Simulation summary

| Formula | Space group | Theory | Remark | Result |
|---|---|---|---|---|
| SrGa2As2 | P2/m | r2SCAN + spin-orbit coupling | The undoped crystal's own electrons and holes change the coefficient by 10 μV/K or more up to 10¹⁹ per cm³ at 900 K, and the second set's often at heavier doping and lower temperature too. Those values hang on the gap, and on giving electrons and holes the same relaxation time. r2SCAN usually makes a gap too narrow. HSE06 gives these bands a gap of 0.83 eV | intrinsic thermopower along the most conductive direction at 300 K -45 μV/K |
| VFe4AlSi2 | No. 166 | HSE06 + spin-orbit coupling | - | S (undoped, 900 K) 564 μV/K |
| ZnMoN2 | No. 194 | r2SCAN + spin-orbit coupling | The undoped crystal's own electrons and holes change the coefficient by 10 μV/K or more up to 10¹⁹ per cm³ at 600 K and up to 10¹⁹ at 900 K, and the second set's often at heavier doping and lower temperature too. Those values, of which some even have their sign reversed, hang on the gap, and on giving electrons and holes the same relaxation time. r2SCAN usually makes a gap too narrow. HSE06 gives these bands a gap of 0.98 eV | Seebeck coefficient S_a of the undoped material at 300 K -159 μV/K |
| CaCuN | P42/mmc | HSE06 + spin-orbit coupling | - | S (undoped, 900 K) -447 μV/K |
| Ca3Ga5 | Cmcm | HSE06 + spin-orbit coupling | - | S (undoped, 300 K) 5 μV/K |
| Bi2Ge3Te6 | R3m | r2SCAN + spin-orbit coupling | The undoped crystal's own electrons and holes change the coefficient by 10 μV/K or more up to 10²⁰ per cm³ at 300 K, up to 10²⁰ at 600 K and up to 10²⁰ at 900 K, and the second set's often at heavier doping and lower temperature too. Those values, of which some even have their sign reversed, hang on the overlap, and on giving electrons and holes the same relaxation time. r2SCAN can close a real gap. HSE06 gives these bands no gap | Seebeck coefficient S_a of the undoped material at 300 K 4 μV/K; Seebeck coefficient S_a of the undoped material at 600 K -14 μV/K; Seebeck coefficient S_a of the undoped material at 900 K -16 μV/K; c-axis Seebeck coefficient α_c (undoped, T = 300 K) -59 μV/K; c-axis Seebeck coefficient α_c (undoped, T = 600 K) -52 μV/K; c-axis Seebeck coefficient α_c (undoped, T = 900 K) -43 μV/K |
| Ruddlesden–Popper Cs2SnI2Cl2 | I4/mmm | HSE06 + spin-orbit coupling | - | S (undoped, 900 K) 54 μV/K |
| Ta2Rh2InSb | I-42d | HSE06 + spin-orbit coupling | - | S (undoped, 600 K) -158 μV/K |
| Sn3As2Te2S4 | No. 166 | HSE06 + spin-orbit coupling | - | c-axis Seebeck coefficient α_c (undoped, T = 300 K) -51 μV/K; c-axis Seebeck coefficient α_c (undoped, T = 600 K) 45 μV/K; c-axis Seebeck coefficient α_c (undoped, T = 900 K) 49 μV/K |
| Cd2SnSiAs4 | No. 121 | HSE06 + spin-orbit coupling | - | Seebeck coefficient S_a of the undoped material at 300 K -129 μV/K; Seebeck coefficient S_a of the undoped material at 600 K -108 μV/K; Seebeck coefficient S_a of the undoped material at 900 K -101 μV/K; c-axis Seebeck coefficient α_c (undoped, T = 300 K) -133 μV/K; c-axis Seebeck coefficient α_c (undoped, T = 600 K) -100 μV/K; c-axis Seebeck coefficient α_c (undoped, T = 900 K) -86 μV/K |
| SnSb2Te4 | No. 166 | r2SCAN + spin-orbit coupling | The undoped crystal's own electrons and holes change the coefficient by 10 μV/K or more up to 10¹⁸ per cm³ at 300 K, up to 10¹⁹ at 600 K and up to 10²⁰ at 900 K, and the second set's often at heavier doping and lower temperature too. Those values hang on the gap, and on giving electrons and holes the same relaxation time. r2SCAN usually makes a gap too narrow. HSE06 gives these bands a gap of 0.12 eV | Seebeck coefficient S_a of the undoped material at 300 K 9 μV/K; Seebeck coefficient S_a of the undoped material at 600 K 62 μV/K; Seebeck coefficient S_a of the undoped material at 900 K 49 μV/K; c-axis Seebeck coefficient α_c (undoped, T = 600 K) 320 μV/K; c-axis Seebeck coefficient α_c (undoped, T = 900 K) 220 μV/K |
| LaPdP | No. 194 | r2SCAN + spin-orbit coupling | The undoped crystal's own electrons and holes change the coefficient by 10 μV/K or more up to 10²⁰ per cm³ at 300 K, up to 10²¹ at 600 K and up to 10²¹ at 900 K, and the second set's often at heavier doping and lower temperature too. Those values, of which some even have their sign reversed, hang on the overlap, and on giving electrons and holes the same relaxation time. r2SCAN can close a real gap. HSE06 gives these bands no gap | Seebeck coefficient S_a of the undoped material at 900 K 3 μV/K |
| Mg2Al2Se5 | P-3m1 | HSE06 + spin-orbit coupling | - | Seebeck coefficient S_a of the undoped material at 900 K -832 μV/K; c-axis Seebeck coefficient α_c (undoped, T = 900 K) -1227 μV/K |
| In4Sb2S9 | No. 165 | HSE06 + spin-orbit coupling | - | Seebeck coefficient S_a of the undoped material at 900 K -552 μV/K |
| ZnSe (zinc selenide) | No. 160 | r2SCAN + spin-orbit coupling | - | Seebeck coefficient S_a of the undoped material at 900 K -717 μV/K; c-axis Seebeck coefficient α_c (undoped, T = 900 K) -821 μV/K |
| Ba2Ge | No. 62 | r2SCAN + spin-orbit coupling | The undoped crystal's own electrons and holes change the coefficient by 10 μV/K or more up to 10¹⁸ per cm³ at 300 K, up to 10¹⁹ at 600 K and up to 10²⁰ at 900 K, and the second set's often at heavier doping and lower temperature too. Those values, of which some even have their sign reversed, hang on the gap, and on giving electrons and holes the same relaxation time. r2SCAN usually makes a gap too narrow. HSE06 gives these bands a gap of 0.33 eV | c-axis Seebeck coefficient α_c (undoped, T = 600 K) -60 μV/K |